At the PBEsol level, BiSc<sub>6</sub>Se<sub>3</sub> (P2<sub>1</sub>/m, no. 11) shows a volume per atom of 21.9 Å³ per atom.
At the PET-OMat-S+D3(BJ) (machine-learned potential) level, Pt<sub>4</sub>I<sub>3</sub>Br<sub>9</sub> (P1, no. 1) shows a volume per atom of 28.2 Å³ per atom.
According to PBEsol, Ga<sub>3</sub>N<sub>2</sub>P (C2, no. 5) has a volume per atom of 13.8 Å³ per atom.
At the SevenNet-l3i5 (machine-learned potential) level, ZrCu<sub>3</sub>NaTe<sub>2</sub>S<sub>2</sub> (Cmm2, no. 35) shows a volume per atom of 24.0 Å³ per atom.
At the SevenNet-0 (machine-learned potential) level, IrLaMgGe<sub>2</sub> (I-4m2, no. 119) shows a volume per atom of 20.0 Å³ per atom.
At the PET-MAD-S 1.6 (machine-learned potential) level, KZnScCl6 (C2) shows a volume per atom of 27.7 Å³ per atom.
According to PBEsol, Cd<sub>4</sub>SeTe<sub>3</sub> (Cm, no. 8) has a volume per atom of 32.4 Å³ per atom.
According to r²SCAN+SOC, Ti4Pd (I4/mmm) has a volume per atom of 16.5 Å³ per atom.
According to PBEsol, Fe<sub>3</sub>VSc<sub>4</sub>O<sub>12</sub> (P-1, no. 2) (remark: doubtful) has a volume per atom of 9.3 Å³ per atom.
At the SevenNet-l3i5 (machine-learned potential) level, NiCoHf<sub>2</sub>Ge<sub>4</sub> (Pm, no. 6) shows a volume per atom of 15.7 Å³ per atom.
According to MACE-MPA-0 (machine-learned potential), Mo<sub>3</sub>V<sub>2</sub>HfSi<sub>3</sub> (Amm2, no. 38) has a volume per atom of 15.0 Å³ per atom.
According to WC, Al<sub>2</sub>AgCo (Cmme, no. 67) has a volume per atom of 13.8 Å³ per atom.